Computed values

* rhombohedral Cs4CdSc2Cl12 (space group R-3m), +2.25% shear strain between [11-20] and [1-100]: HSE06 (remark: doubtful) conduction-band effective mass 2.07 m_0
* monoclinic In2Ga2AlSb5 (space group C2): r2SCAN conduction-band effective mass 0.03 m_0